Simulation summary

Compound, Theory, Remark, Result
Zr on W's site beside O on Se's site in free-standing monolayer 2H-WSe2, rev-vdW-DF2, -, lowest-energy charge state for a mid-gap Fermi level -1 e
(Ta_MoV_Se) pair in suspended monolayer 2H-MoSe₂, dielectric-dependent range-separated hybrid r²SCAN, a charge is only barely stable, lowest-energy charge state for a mid-gap Fermi level -1 e; largest stable q (signed) 1 e; lowest stable charge state -1 e
free-standing 2H-MoS₂ monolayer with an C interstitial inside the layer, HSE06 hybrid DFT, a charge is only barely stable, lowest-energy charge state for a mid-gap Fermi level 0.00 e; largest stable q (signed) 2 e; lowest stable charge state 0.00 e
free-standing 2H-WS₂ monolayer with an N interstitial inside the layer, dielectric-dependent range-separated hybrid r²SCAN, -, lowest-energy charge state for a mid-gap Fermi level 0.00 e; largest stable q (signed) 1 e; lowest stable charge state -1 e